Simulation summary

compound	system	functional	remark	shortest Al–Ir bond length between adsorbate and surface [angstrom]	nearest-neighbour distance from adsorbate Al to surface Al [angstrom]	shortest H–Ir bond length between adsorbate and surface [angstrom]	longest carbon-carbon bond length in the adsorbate [angstrom]	Al–O bond length in the adsorbate [angstrom]	C–O bond length in the adsorbate [angstrom]
AlH(acac) adsorbed on Al/Ir-terminated IrAl(110)	acac: acetylacetonate	rev-vdW-DF2	a bond is so stretched that an adsorbate may be little more than its pieces	2.39	2.96	1.64	1.49	1.83	1.30